Computed values

We ran r²SCAN+rVV10 with HSE06 band edges on P3121 BeF2(10-11) on Fm-3m NaBr(100) and found that its valence offset (film less substrate) is -4.74 eV and its conduction offset (film less substrate) is 0.984 eV.

When ZnCO3(10-14)/La2Pd2O5(111) is calculated with r²SCAN+rVV10 with HSE06 band edges, the valence offset (film less substrate) is -1.68 eV and the conduction offset (film less substrate) is 1.30 eV.

We ran r²SCAN+rVV10 with HSE06 band edges on hexagonal CdS(10-10)/CuNbO3(110) and found that its valence offset (film less substrate) is -0.0903 eV and its conduction offset (film less substrate) is -0.140 eV.

We ran r²SCAN+rVV10 with HSE06 band edges on RbYS2(10-14)/TiCoSb(110) and found that its valence offset (film less substrate) is -1.74 eV and its conduction offset (film less substrate) is 0.0782 eV.

When SnSb2Te4(0001)/BaAl2O4(0001) is calculated with r²SCAN+rVV10 with HSE06 band edges, the valence offset (film less substrate) is 1.61 eV and the conduction offset (film less substrate) is -3.80 eV.

We ran r²SCAN+rVV10 with HSE06 band edges on SnWO4(010)/SiO2(101) (P41212) and found that its valence offset (film less substrate) is 3.22 eV and its conduction offset (film less substrate) is -2.56 eV.

When Bi2Se3O10(100)/BaS3(100) is calculated with r²SCAN+rVV10 with HSE06 band edges, the valence offset (film less substrate) is -2.33 eV and the conduction offset (film less substrate) is -0.0914 eV.

When hexagonal MoTe2(0001)/CaF2(111) is calculated with r²SCAN+rVV10 with HSE06 band edges, the valence offset (film less substrate) is 4.88 eV and the conduction offset (film less substrate) is -3.40 eV.

When KTaO3(100)/Ca3WO6(001) is calculated with r²SCAN+rVV10 with HSE06 band edges, the valence offset (film less substrate) is 1.62 eV and the conduction offset (film less substrate) is 0.431 eV.

We ran r²SCAN+rVV10 with HSE06 band edges on rhombohedral MoS2(0001)/KMgF3(100) and found that its valence offset (film less substrate) is 3.39 eV and its conduction offset (film less substrate) is -5.00 eV.

When LaYO3(001)/ScNiSb(110) is calculated with r²SCAN+rVV10 with HSE06 band edges, the valence offset (film less substrate) is -3.04 eV and the conduction offset (film less substrate) is 2.95 eV.

We ran r²SCAN+rVV10 with HSE06 band edges on Cmcm NaAlF4(010) on P-6m2 InSe(0001) and found that its valence offset (film less substrate) is -3.95 eV and its conduction offset (film less substrate) is 4.24 eV.

We ran r²SCAN+rVV10 with HSE06 band edges on CuInTe2(103)/CuInO2(11-20) and found that its valence offset (film less substrate) is 0.595 eV and its conduction offset (film less substrate) is -0.260 eV.

We ran r²SCAN+rVV10 with HSE06 band edges on Cs2SnCl6(111)/cubic GeTe(111) and found that its valence offset (film less substrate) is -3.57 eV and its conduction offset (film less substrate) is 0.0678 eV.

We ran r²SCAN+rVV10 with HSE06 band edges on Sr3Ti2O7(001)/Cu2HgGeS4(001) and found that its valence offset (film less substrate) is -1.16 eV and its conduction offset (film less substrate) is 1.21 eV.

When GdInO3(10-10)/ScN(100) is calculated with r²SCAN+rVV10 with HSE06 band edges (remark: 4f levels left out), the valence offset (film less substrate) is -2.35 eV and the conduction offset (film less substrate) is 0.272 eV.

We ran r²SCAN+rVV10 with HSE06 band edges on Fm-3m CsF(100) on I4/m Ba2CaWO6(110) and found that its valence offset (film less substrate) is -1.79 eV and its conduction offset (film less substrate) is 1.31 eV.

We ran r²SCAN+rVV10 with HSE06 band edges on RbYS2(10-14)/cubic CdS(110) and found that its valence offset (film less substrate) is -0.247 eV and its conduction offset (film less substrate) is 0.864 eV.

When Ag3AsS4(010)/LuNbO4(22-1) is calculated with r²SCAN+rVV10 with HSE06 band edges, the valence offset (film less substrate) is 2.06 eV and the conduction offset (film less substrate) is -1.55 eV.

We ran r²SCAN+rVV10 with HSE06 band edges on Fddd RuAl2(001) on I4/mmm Sr4P2O(101) and found that its valence offset (film less substrate) is 1.63 eV and its conduction offset (film less substrate) is 0.320 eV.

When Cm ScAl3N4(010) [wurtzite (11-20)] on P63mc ZnO(11-20) is calculated with r²SCAN+rVV10 with HSE06 band edges, the valence offset (film less substrate) is 0.278 eV and the conduction offset (film less substrate) is 2.80 eV.

We ran r²SCAN+rVV10 with HSE06 band edges on Mg2PN3(100)/NiF2(101) and found that its valence offset (film less substrate) is 1.77 eV and its conduction offset (film less substrate) is 0.928 eV.

We ran r²SCAN+rVV10 with HSE06 band edges on P63/mmc Zr2N2S(0001) on P63/mmc WSe2(0001) and found that its valence offset (film less substrate) is -0.484 eV and its conduction offset (film less substrate) is -0.469 eV.

When LiCl(100)/TeO3(01-12) is calculated with r²SCAN+rVV10 with HSE06 band edges, the valence offset (film less substrate) is 2.49 eV and the conduction offset (film less substrate) is 7.24 eV.

When Mg3Sb2(0001)/TlBiTe2(0001) is calculated with r²SCAN+rVV10 with HSE06 band edges, the valence offset (film less substrate) is 0.220 eV and the conduction offset (film less substrate) is 0.542 eV.

We ran r²SCAN+rVV10 with HSE06 band edges on Mg2NF(001)/KMnF3(100) and found that its valence offset (film less substrate) is 0.291 eV and its conduction offset (film less substrate) is -1.11 eV.

When SrTiO3(110)/Cs2PtC2(10-10) is calculated with r²SCAN+rVV10 with HSE06 band edges, the valence offset (film less substrate) is -3.23 eV and the conduction offset (film less substrate) is -1.41 eV.

When SrO2(001)/Bi2TeO6(010) is calculated with r²SCAN+rVV10 with HSE06 band edges, the valence offset (film less substrate) is 0.957 eV and the conduction offset (film less substrate) is 2.70 eV.

We ran r²SCAN+rVV10 with HSE06 band edges on Mg2SiO4(100)/RbO(011) and found that its valence offset (film less substrate) is -2.35 eV and its conduction offset (film less substrate) is 0.934 eV.

We ran r²SCAN+rVV10 with HSE06 band edges on SnO(001)/SrHfO3(101), lattice match 2 and found that its valence offset (film less substrate) is 2.53 eV and its conduction offset (film less substrate) is -2.97 eV.

We ran r²SCAN+rVV10 with HSE06 band edges on I4/mmm BaO2(001) on C2/c Y2MoO6(100) and found that its valence offset (film less substrate) is 0.953 eV and its conduction offset (film less substrate) is 1.48 eV.

We ran r²SCAN+rVV10 with HSE06 band edges on SrMoO4(001)/SrWO4(001) and found that its valence offset (film less substrate) is 0.0580 eV and its conduction offset (film less substrate) is -0.709 eV.